DFT results

HISS run on oxygen vacancy in amorphous In–Ga–Zn–O (In:Ga:Zn = 1:3:2), model 1 (168 atoms/cell) (remark: a learned potential made the glass; not checked against measurements; corrected for the glass's own relaxation) finished: energy of the conduction band minimum relative to the (+2/0) transition level, between each charge state's most favourable site = 0.09 eV
HSE06 hybrid DFT run on one N atom replacing one O atom in a-InGaZnO4, former O site (originally 2 × Ga at 1.88/1.96 Å, 1 × Zn at 2.08 Å, 1 × In at 2.28 Å) (remark: a learned potential made the glass; not checked against measurements, and a related check on crystals missed; a single hole may be bound too weakly; one site in one model) finished: (1+/0) thermodynamic transition level below the conduction band edge = 0.36 eV, (0/1-) thermodynamic transition level below the conduction band edge = 1.13 eV, (1+/0) thermodynamic transition level above the valence band edge = 2.29 eV, (0/1-) thermodynamic transition level above the valence band edge = 1.52 eV
HISS run on O_i in amorphous In2O3, at a site where it relaxes in charge state 0 to a peroxide ion, with O–In bonds of 2.13 and 2.21 Å on one O and 2.18 and 2.28 Å on the other (remark: a learned potential made the glass; not checked against measurements, and a related check on crystals missed; a single hole may be bound too weakly; one site in one model) finished: (0/1-) thermodynamic transition level below the conduction band edge = 0.27 eV, (1-/2-) thermodynamic transition level below the conduction band edge = 1.27 eV, (0/1-) thermodynamic transition level above the valence band edge = 2.61 eV, (1-/2-) thermodynamic transition level above the valence band edge = 1.61 eV
HSE06 (relaxed in HSE06) run on interstitial oxygen in amorphous indium gallium oxide (In:Ga = 1:2), site that forms a peroxide in charge state 0, with one O bonded to Ga at 1.97 and 1.99 Å and the other to Ga at 2.13 Å and In at 2.23 Å (remark: a learned potential made the glass; not checked against measurements, and a related check on crystals missed; the RPA puts such levels lower in energy; one site in one model) finished: (0/2-) thermodynamic transition level below the conduction band edge = 1.02 eV